With DFT-r2SCAN, we obtain for rhombohedral Ba6AgN (R-3) a density of states within about 0.4 eV of the Fermi level of 1.062 states/eV per atom.
With DFT-r2SCAN, we obtain for monoclinic VAu(010) surface (P21/m) (film thickness 5.5 Å) a surface energy of 1.39 J/m2.
Calculations on monoclinic Sr4PSbI2 (P2/m) with TM (remark: doubtful) yield a mean electron mass of 0.38 m_e.
Calculations on tetragonal TaCoNi2(100) surface (I-4m2) (film thickness 3.6 Å) with MS-PBEl yield a density of states within about 0.2 eV of the Fermi level of 1.280 states/eV per atom.